Computed values

Task: estimate the LDA result for MgAgSb in F-43m.
Answer: bulk modulus 73 GPa

Task: estimate the PBE+D4 result for rhombohedral Sb in R-3m (-2.25% biaxial strain in the (10-10) plane) (remark: doubtful: the k-mesh, or the interpolation on it, may be too coarse).
Answer: density of states within about 0.2 eV of the Fermi level 0.125 states/eV per atom

Task: estimate the PET-OMAD-S (machine-learned potential) result for K2Pt in Fm-3m.
Answer: bulk modulus 10 GPa

Q: What does PET-OMAD-S (machine-learned potential) give for HfSiO in P4/nmm?
A: The shear modulus (Hill average) is 107.7 GPa, the Young's modulus (Hill average) is 270.1 GPa, the elastic constant C11 is 313.9 GPa, the elastic constant C12 is 127.1 GPa, the elastic constant C13 is 83.41 GPa and the elastic constant C33 is 438.9 GPa.

Task: estimate the PBE result for CoTe in P6_3/mmc (remark: without LO-TO splitting).
Answer: highest zone-center phonon frequency 206 cm⁻¹

Q: What does PBEsol give for CsCl-type AlRu (+2.4% biaxial strain in the (001) plane)?
A: The density of states within about 0.2 eV of the Fermi level is 0.801 states/eV per atom, the mean Fermi velocity is 5.482 10⁵ m/s, the Drude plasma energy (mean over directions) is 7.715 eV, the Drude plasma energy (in the basal plane) is 7.688 eV, the Drude plasma energy (along c) is 7.769 eV and the resistivity times mean free path, ρλ (mean over directions) is 5.648 10⁻¹⁶ Ω m².

Q: What does PBE give for B1 CaO?
A: The bulk modulus is 106 GPa.
In experiments on it, the bulk modulus is 113 GPa.

Q: What does PBE+U give for CoPtO2 in R-3m?
A: The density of states within about 0.2 eV of the Fermi level is 0.147 states/eV per atom.

Task: estimate the GW (G0W0@PBEsol) result for ZrLi2N2 in P-3m1 (-1% uniaxial strain along [11-20]).
Answer: computed band gap 2.6 eV

Q: What does PET-OMat-S (machine-learned potential) give for Bi2CdO6 in P-31m?
A: The lowest optical phonon at the zone centre (negative if imaginary) is 65.89 cm⁻¹.

Task: estimate the PBE result for AlWZrC in P6_3mc.
Answer: volume 15 Å³ per atom

Task: estimate the PET-OMAD-S (machine-learned potential) result for InSe in Fm-3m (on the lattice of InTe) (remark: without LO-TO splitting).
Answer: highest zone-center phonon frequency 26 cm⁻¹
In experiments on unstrained InSe (γ (3R), R3m), the highest zone-centre phonon is 225 cm⁻¹ (single crystal, A1 nonpolar mode, Raman scattering).